Simulation summary

At the r2SCAN+rVV10 level, a surface Ga atom (bonded to 5 O; 4.4 Å below the adsorbate-free surface's top heavy atom) beside reacted SiMe3Cl (split into C3H9Si (on O) and Cl (on In)) on amorphous InGaZnO4 with 6.9 OH per nm² (coverage 0.86 per nm²) (remark: one small patch, and a learned potential made the glass; the surface is metastable, as it has a lower form; other products may be lower) shows a shortest Ga–O bond length of 1.85 angstrom and a max. Ga-O bond distance of 2.07 angstrom.